Formula; Space group; System; Method; Computed E_gap [eV]; experiment
HfTi2Ga4; Immm; at 8 GPa; HISS; 0.00; -
germanium disulphide; #14; at the lattice parameters of SiS2; HSE06+D3; 3.46; unstrained GeS2 (phase not stated): band gap = 3.4 eV